{"formula": "Ga/Nb co-doped tetragonal Hf₀.₅Zr₀.₅O₂ (P42/nmc) with 12.5% Ga and 12.5% Nb on the cation sites", "case": "unstressed, disorder represented by a single Hf₁₂Zr₁₂Ga₄Nb₄O₆₄ quasirandom cell", "xc": "LDA", "remark": "not checked against measurements; the tetragonal cell is distorted, and is tetragonal only on average", "shortest edge of the pseudocubic cell [Å]": 4.977, "middle edge of the pseudocubic cell [Å]": 4.993, "longest edge of the pseudocubic cell [Å]": 5.160}
{"formula": "the reaction 5 Ni(EtCp)2(g) + 3 AlI3(g) → Ni5Al3(s) + 10 cyclo[C(CHCH3)CHCHCHCH](g) + 5 H2(g) + 9/2 I2(g)", "xc": "rev-vdW-DF2", "remark": "this method missed its lab check, putting depositions too far uphill", "electronic reaction energy [eV]": 10.84, "reaction free energy with each gas at 1 bar (200 °C) [eV]": 1.78, "reaction free energy with each gas at 1 bar (300 °C) [eV]": 0.21, "reaction free energy with each gas at 1 bar (400 °C) [eV]": -1.38}
{"formula": "Nb(110) bearing 0.8 terrace Br per nm²", "case": "etch step *NbBr + *Br → NbBr2(g) (the Nb is an adatom, and takes Br from the terrace), 1.23 nm^2 surface supercell", "xc": "r2SCAN+rVV10", "remark": "the open-shell product is less sure", "zero-point correction to the reaction energy (to the separated products) [eV]": -0.04}
{"formula": "hydrogen-terminated Si(001) 2×1 surface", "case": "band of the bend of H bonded to Ge and Si (the higher in wavenumber of 2 such; one mode per cell) at the reacting site after the step H* + H* → H2(g) (with both atoms from the first of two neighbouring top atoms that aren't dimerised (SiH-H and GeH-H); each site atom also has an outer H), supercell cross-section 2.4 nm²", "xc": "r2SCAN+rVV10", "remark": "not checked against measurements; this method's intensities are noisy on Si and Ge, and weak ones by twofold or more; the product may have lower forms", "infrared intensity (per cell, field normal to the surface) [km/mol]": 0.8}
{"formula": "organosilicate glass (SiCOH) with one methyl group to each Si (modelled as Si22C22O33H66)", "case": "one NH3 molecule, at one cell's bottleneck, centred 1.5 Å from the nearest atom of the undisturbed glass, closest contact H to H 2.00 Å", "xc": "r2SCAN+rVV10", "remark": "not checked against measurements; the glass is a bond-switching model; one of the path's saddles is unconfirmed, so the barrier may be too low", "barrier to permeation (highest point of the easiest path through the glass, relative to the free gas) [eV]": 0.23, "barrier to diffusion (highest point of the easiest path through the glass, relative to the lowest site) [eV]": 0.61, "zero-point correction to the barrier to permeation [eV]": 0.07}
{"formula": "AlH₃F(a) → AlH₂F(a) + H(a) on IrAl(110)-Al/Ir", "xc": "optB88-vdW//rev-vdW-DF2", "remark": "this method puts whole depositions too far uphill; a bond is so stretched that an adsorbate may be little more than its pieces", "reaction energy (each species adsorbed separately) [eV]": -0.30}
{"formula": "amorphous In-Zn oxide (In:Zn = 1:1)", "case": "O atom (neighbours Zn at 2.00 Å (which has 4 O), Zn at 2.02 Å (4 O), Zn at 2.09 Å (4 O), In at 2.20 Å (6 O); 3.44 Å from the defect) at an O vacancy (charge 0; the missing O was bonded to 1 In and 3 Zn; nearest metals In at 1.7 Å, Zn at 1.7 Å, Zn at 1.7 Å, Zn at 2.6 Å and Zn at 3.3 Å)", "xc": "LAK on r2SCAN geometries", "remark": "such values missed their lab check; a learned potential made the glass", "quadrupole coupling C_Q of ¹⁷O [MHz]": 2.67, "field-gradient asymmetry η": 0.70}
{"formula": "α-cristobalite SiO₂ (101) with silanol number αOH = 4.9 nm⁻² (single silanols)", "case": "C atom (in C4H11O3Si; bonded to 3 H and C; one of 2 alike) of the adsorbed product of the step O-Si(OEt)3* + H2O → O-Si(OH)(OEt)2* + EtOH (earlier: Si(OEt)4 binds at O-H and loses OEt as EtOH), 0.61 nm⁻² coverage", "xc": "r2SCAN ΔSCF on r2SCAN+rVV10 geometries", "remark": "its lab check passed, but had no case like this; the product may have lower forms", "core-level C 1s binding energy (from the vacuum level of the adsorbate-free surface, calibrated to one measured line) [eV]": 290.22}